Calculated properties

| Formula | Symmetry | System | Method | Remark | Base-10 logarithm of the number of vacancies per host atom needed to bind half of the nitrogen atoms at 100 °C | Base-10 logarithm of the number of vacancies per host atom needed to bind half of the nitrogen atoms at 400 °C | Base-10 logarithm of the number of vacancies per host atom needed to bind half of the nitrogen atoms at 800 °C |
|---|---|---|---|---|---|---|---|
| Ni3Al | Pm-3m | nitrogen trapped by the aluminum vacancy | RPBE on rescaled r2SCAN geometries | not checked against measurements; run without spin, though r2SCAN would give the crystal moments | -7.7 | -5.2 | -4.0 |
| Ag | Fm-3m | N trapped at a vacancy | PBEsol on rescaled r2SCAN geometries | not checked against measurements; a site further from the vacancy may bind it more | -2.9 | -2.0 | -1.6 |
| VSi2 | P6_222 | nitrogen trapped by the vanadium vacancy | RPBE on rescaled r2SCAN geometries | not checked against measurements | -11.1 | -6.6 | -4.6 |